Compound & Symmetry & Theory & Remark & E_mix (ref. GeSiN₂O and ZrSiN₂O, both Cm) [meV atom⁻¹] \\
\hline
ZrGeSi2N4O2 & P1 & DFT-PBE & doubtful: it includes the strain energy of another functional's geometry & 23.41 \\